Formula; Symmetry; Functional; Longest Sr bond length in the first coordination shell [Å]
orthorhombic SrAg2; #74; DFT (PBE); 4.237